DFT results

Task: estimate the HSE06 result for an Osᵢ center in c-elemental silicon (charge -1, spin 1/2, about D2d symmetry, nucleus: Si with 4 Si at 2.30 to 2.39 Å and 1 Os at 2.46 Å, 2.46 Å from the atom with the most spin, mean of 4 alike) (remark: the isotropic part lacks core polarization).
Answer: isotropic HFCC of ²⁹Si -12.0 MHz and silicon-29 dipolar hyperfine coupling constant (A∥ − A_iso)/2 -9.79 MHz